wurtzite ZnO [P63mc], In on Zn's site next to a vacancy of Zn, net spin 2 μB at charge +1 and 1 μB at charge 0 by HISS + one-dimensional multiphonon theory with HSE06 coupling (remark: from an extrapolated curve; such values missed their lab check badly, and real capture can be far faster) => σ_p(T = 300 K) for direct multiphonon capture of a hole at a defect of charge 0 2.1e-14 cm²
rutile TiO2 [P42/mnm, no. 136], Rh incorporated on the Ti sublattice, net moment 2 μB in the +1 state and 1 μB in the 0 state, metastable atomic configuration in the +1 and 0 states by HISS + one-dimensional multiphonon theory with HSE06 coupling (remark: depends on the cell's size; the host also self-traps holes; other routes probably dominate; such values missed their lab check badly, and real capture can be far faster) => σ_p(T = 300 K) for direct multiphonon capture of a hole at a defect of charge 0 5.2e-17 cm²